Task: estimate the r2SCAN+rVV10 result for perovskite CaTiO3 with 1 Ti replaced by Mg and 2 Ca by La in a supercell of 8 formula units (lowest arrangement found, stress-free, space group P1, pseudocubic axes a ≤ b ≤ c) (remark: not checked against measurements; the perovskite cell's tilts and polarity may come from its cation order; functionals disagree on how polar it is; the cell is polar, so this may be a frozen ferroelectric's response; includes local shifts around the defects).
Answer: ionic polarization from formal charges 7.5 μC/cm²

Task: estimate the LDA result for w-Al0.67Sc0.33N:In with In at 12.5% of cation sites (stress-free, one quasi-random Al26Sc16In6N48 cell) (remark: the same calculation in r2SCAN+rVV10 missed its lab check).
Answer: electromechanical coupling kt² 21.5 %

Q: What does r2SCAN+rVV10//rev-vdW-DF2 give for the reaction Mo4F20(cr) = Mo4F20(g) (molecular crystal, space group C2/m, 1 formula unit per primitive cell) (remark: the same calculation in rev-vdW-DF2 missed its lab check on differences between like compounds)?
A: The static sublimation energy (no vibrations) is 141.0 kJ/mol and the sublimation enthalpy at 298 K is 135.9 kJ/mol.

Task: estimate the r2SCAN ΔSCF on r2SCAN+rVV10 geometries result for a Si atom (in C2H9N2Si; bonded to H and 2 N, and to N of the surface) of the adsorbed product of the step N-SiH(NMe2)2* + NH3 → N-SiH(NH2)(NMe2)* + HNMe2 (earlier: SiH(NMe2)3 binds at N-H and loses NMe2 as HNMe2) on NH2- and NH-covered beta-phase Si3N4(0001) (6.0 and 6.0 per nm², respectively) (coverage 0.67 per nm²) (remark: its lab check passed, but had no case like this; the product may have lower forms).
Answer: core-level Si 2p3/2 binding energy (from the vacuum level of the adsorbate-free surface, calibrated to one measured line) 105.10 eV, core-level Si 2p3/2 binding-energy shift (relative to the substrate's own line) 0.43 eV, initial-state part of the Si 2p3/2 shift (relative to the substrate's own line) -0.13 eV and final-state (screening) part of the Si 2p3/2 shift (relative to the substrate's own line) 0.56 eV

Task: estimate the HSE result for interstitial O in Te-I.
Answer: distance from the O atom to its nearest neighbour, Te (charge 0) 1.96 Å

Task: estimate the ωB97X-D3(BJ) result for the transition state of the gas-phase abstraction Ir(acac)(CO)2 + NH2 → Ir(CH3C(O)CHC(CH2)O)(CO)2 + NH3 (doublet path; acac: acetylacetonate).
Answer: magnitude of the imaginary frequency 1776 cm-1, C-N distance (additional bond between the two reactants) 2.58 Å, C-N Mayer bond order (additional bond between the two reactants) 0.12, total Hirshfeld charge on the first reactant's atoms 0.02 e and net spin population on the first reactant's atoms 0.43

Q: What does optB88-vdW on rev-vdW-DF2 geometries give for an ordered monolayer of the phosphonic acid C8H19O3P (R-PO(OH)2 → RPO3H* + ½ H2, R = octyl) on bare Ag(111) surface (3.47 molecules per nm², 1 per cell) (remark: not checked against measurements; noisy by about 0.05 eV)?
A: The work function of the uncoated surface is 4.82 eV.

Task: estimate the ωB97M-V//ωB97X-D3(BJ) result for the gas-phase ion-pair formation e⁻ + Rh(iPr-amd)(CO)2 → Rh(CO)2⁻ + iPr-amd⁺ (rearranged) + e⁻ (iPr-amd: N,N'-diisopropylacetamidinato) (remark: not checked against measurements).
Answer: thermochemical threshold energy at 0 K 7.64 eV

Q: What does HSE06 + Boltzmann transport with a constant mean free path give for AuPb3 (I-42m) (r2SCAN structure) (remark: the same calculation in r2SCAN missed its lab check; a component's sign depends on the scattering that is assumed)?
A: The ordinary weak-field Hall coefficient at 295 K (negative if electron-like) (field along a) is 0.759 ×10⁻¹⁰ m³/C, the ordinary weak-field Hall coefficient at 295 K (negative if electron-like) (field along c) is -0.487 ×10⁻¹⁰ m³/C and the ordinary weak-field Hall coefficient at 295 K (negative if electron-like) (averaged over directions) is 0.344 ×10⁻¹⁰ m³/C.

Q: What does rev-vdW-DF2//r2SCAN+rVV10 give for the reaction SnCl4 → SnCl3* + Cl* on H-capped germanium (100)-(2×1) surface, one H on each atom of the dimers (1.28 nm² cell) (remark: r2SCAN+rVV10 missed its lab check on barriers; a lower path may exist)?
A: The activation barrier (from the adsorbed state) is 1.22 eV and the transition-state energy (relative to the separated reactants) is 0.85 eV.

Q: What does LAK + Boltzmann transport with a constant relaxation time give for YHg3 (P6_3/mmc) (r2SCAN structure) (remark: the same calculation in r2SCAN missed its lab check on Hall coefficients for a constant mean free path; the mean Hall coefficient's sign depends on the scattering that is assumed)?
A: The ordinary weak-field Hall coefficient at 295 K (negative if electron-like) (field along a) is -1.50 ×10⁻¹⁰ m³/C, the ordinary weak-field Hall coefficient at 295 K (negative if electron-like) (field along c) is -0.372 ×10⁻¹⁰ m³/C and the ordinary weak-field Hall coefficient at 295 K (negative if electron-like) (averaged over directions) is -1.12 ×10⁻¹⁰ m³/C.

Q: What does r2SCAN on r2SCAN+rVV10 geometries give for a surface O atom (bonded to 2 Si; 1.6 Å below the surface's top heavy atom; one of 17 alike) of dried amorphous SiO2, with strained, exposed Si and 1.4 free OH per nm² (remark: one small patch, and a learned potential made the glass; the surface is metastable, as it has a lower form)?
A: The Bader charge of O (ground state) is -1.60 e, the Bader charge of O (with the core hole, counting its charge) is -0.91 e and the range of the initial-state O 1s shifts over the like atoms (highest less lowest) is 0.67 eV.

Task: estimate the LDA result for zinc blende ZnO with uncompensated vacancies on 6.25% of the O sites (stress-free, Zn48O45 cell) (remark: not checked against measurements).
Answer: lattice constant a 4.444 Å

Task: estimate the optB88-vdW//r2SCAN+rVV10 result for the reaction [C2H3O2]H* + Ru(EtCp)2 → [C2H3O2]Ru(EtCp)* + EtCpH (Ru(EtCp)2 = bis(ethylcyclopentadienyl)ruthenium) at a full inhibitor layer of acetic acid (bound by AcOH + OH* → C2H3O2* + H2O; 3.9 per nm²) on amorphous Ta2O5 with 4.7 OH per nm² (1.27 nm² cell) (remark: not checked against measurements; one patch of a glass that a learned potential made; the reference layer relaxed to a lower form; the slab has a lower form).
Answer: transition-state energy (relative to the separated reactants) 0.37 eV, activation barrier (from the adsorbed state) 1.45 eV, reaction energy (from the separated reactants to the adsorbed products) -0.18 eV and reaction energy (from the separated reactants to the separated products) 0.78 eV

Q: What does rev-vdW-DF2 give for S-doped W(100) (one substitutional dopant, site 4.6 Å below the surface)?
A: The height of S above the clean surface's top atoms is -4.16 Å, the displacement of S from the lattice site is 0.48 Å, the distance from S to the nearest W is 2.45 Å, the Bader charge of S is -0.87 e and the largest displacement of a host atom is 0.07 Å.

Task: estimate the harmonic transition-state theory on rev-vdW-DF2 result for the reaction of adsorbed Al(CH3CH(CH2)CH3)2 with adsorbed RhCl3 to give adsorbed Al(CH3CH(CH2)CH3)2Cl and RhCl2 on the Al/Rh-terminated (110) surface of RhAl (remark: this method missed its lab check on barriers; an adsorbate has partly split).
Answer: log10 of the backward rate constant in s⁻¹ (300 °C, per site at unit coverages) -0.6

Task: estimate the HSE06-D3//r2SCAN+rVV10 result for O2 on fluorinated wurtzite ZnO(10-10) with 11.9 F/nm² (coverage 0.75 per nm², intact) (remark: not checked against measurements; the surface is metastable, as it has a lower form).
Answer: adsorption energy (negative if bound) -0.12 eV

Task: estimate the r2SCAN+rVV10//rev-vdW-DF2 result for the reaction CH3CH2C(O)CCHCHCH* + O* → CH3CH2C(O)CCHCHC* + OH* on Co(0001) (remark: the same calculation in rev-vdW-DF2 missed its lab check).
Answer: activation barrier from the separately adsorbed reactants 1.03 eV

Task: estimate the HSE result for N on O's site in amorphous In-Ga-Zn oxide (In:Ga:Zn = 1:3:2) (at an O site originally bonded to Ga at 1.87 Å, Ga at 1.87 Å, Ga at 1.88 Å) (remark: a learned potential made the glass; not checked against measurements, and a related check on crystals missed; one site in one model).
Answer: transition level above valence band (+1/-1) 1.51 eV

Q: What does HSE06-D3(BJ)//r2SCAN+rVV10 give for the reaction O-H* + O-MoO2Cl* → (O)2MoO2* + HCl (later ligand exchange; following O-H* + MoO2Cl2 → O-MoO2Cl* + HCl; the grafted Mo is bonded to one O and one OH of the surface) on a-InGaZnO4 with 6.9 OH/nm² (1.16 nm² cell) (remark: r2SCAN+rVV10 missed its lab check on barriers; one patch of a glass that a learned potential made)?
A: The activation barrier is 0.59 eV, the reverse barrier (from the adsorbed products) is 0.13 eV and the overall barrier (largest rise from any state to a later one, desorption included) is 0.95 eV.

Q: What does r²SCAN give for oxygen vacancy with incorporated hydrogen near the interface between amorphous HfO2 and the amorphous InGaZnO4 beneath it (5.7 Å into the amorphous HfO2 from interface 1) (remark: one site in one model; a lower structure may be missing; the passivant doesn't stay bonded at the defect; includes a wider rearrangement of the stack; not checked against measurements)?
A: The passivation reaction energy (negative if exothermic) exchanging atoms with H2 molecules (Fermi level at mid-gap of amorphous InGaZnO4) is -1.88 eV.

Q: What does r2SCAN+rVV10 give for HfO2, tetragonal, S.G. P42/nmc, cation sites 6.25% Y and 6.25% Nb (stress-free, one quasi-random Hf28Y2Nb2O64 cell)?
A: The effective coordination number of O is 3.2 and the mean bond length of O is 2.128 Å.

Task: estimate the CCSD(T)//ωB97X-D3(BJ) result for the gas-phase ion-pair formation e⁻ + BEt3 → BEt2⁺ + C2H5⁻ + e⁻ (remark: not checked against measurements).
Answer: thermochemical threshold energy at 0 K 10.41 eV

Q: What does RPBE//r2SCAN+rVV10 give for the reaction H(g) → H(surface) on initially clean Pd(111) after adsorption of 1.3 H atoms per nm² (0.79 nm² cell) (remark: r2SCAN+rVV10 missed its lab check; its electronic state is in doubt; r2SCAN+rVV10's magnetism here may be an artefact)?
A: The mean reaction energy (from zero up to this coverage) is -2.62 eV.

Task: estimate the GGA-PBEsol result for migration of the Ca_Ga–V_Ga pair in GaN (path: the lowest for long-range travel within one plane, charge -4) (remark: the pair may not be bound; not checked against measurements).
Answer: migration barrier 2.01 eV

Q: What does ωB97M-V//ωB97X-D3(BJ) give for dissociative ionization of gaseous CHF2Br into CHF2 + Br⁺ + 2 e⁻ by electron impact?
A: The thermochemical threshold energy at 0 K is 14.63 eV.

Q: What does r2SCAN + Boltzmann transport with a constant mean free path give for Nb5Si3B (P6_3/mcm) (r2SCAN structure) (remark: not checked against measurements)?
A: The transverse orbital magnetoresistance Δρ/ρ (averaged over three axes, with field times mean free path at 100 T nm) is 4.6 %, the transverse orbital magnetoresistance Δρ/ρ (averaged over three axes, with field times mean free path at 1000 T nm) is 86 %, the longitudinal orbital magnetoresistance Δρ/ρ (averaged over three axes, with field times mean free path at 100 T nm) is 2.4 % and the longitudinal orbital magnetoresistance Δρ/ρ (averaged over three axes, with field times mean free path at 1000 T nm) is 30 %.

Q: What does a collision-limit estimate on CCSD(T)//PBE0-D3(BJ) give for the gas-phase reaction AlMe2(OEt) → AlMe(OEt) + Me (remark: not checked against measurements)?
A: The log10 of an upper bound on the high-pressure rate constant in s⁻¹ (200 °C) is -20.0, the log10 of an upper bound on the high-pressure rate constant in s⁻¹ (300 °C) is -13.4 and the log10 of an upper bound on the high-pressure rate constant in s⁻¹ (400 °C) is -8.7.

Task: estimate the DD-PBE0 result for interstitial H in amorphous In-Ga-O with an In/Ga atomic ratio of 1/5 (remark: a learned potential made the glass; the activation energy is too high, to judge by measurements).
Answer: standard deviation over samples of the long-range migration barrier from the deepest site (charge +1) 0.16 eV

Q: What does r²SCAN give for GaAs (F-43m) (under a constant hydrostatic pressure of 4 GPa, in shear on (111) along [11-2], other stresses relaxed, stress and strain counted from the hydrostatic state)?
A: The stiffness of the softest long-wavelength acoustic wave (at 24.5% shear strain) is 7.5 GPa.

Task: estimate the HSE06 (partly with r2SCAN force constants) + T-matrix and Boltzmann transport result for W replacing B in c-BP (charge -1, no free-carrier scattering, 1e20 defects/cm³) (remark: the same calculation in r2SCAN missed its lab check on dopants that give free carriers; from a small supercell, whose images affect the defect strongly).
Answer: lattice thermal conductivity at 200 K 157 W/(m K), lattice thermal conductivity at 400 K 98.1 W/(m K) and lattice thermal conductivity at 600 K 76.5 W/(m K)

Q: What does ωB97X-D3(BJ) give for gaseous RhCp(chd) (name: (1,3-cyclohexadiene)(cyclopentadienyl)rhodium)?
A: The zero-point energy is 5.756 eV.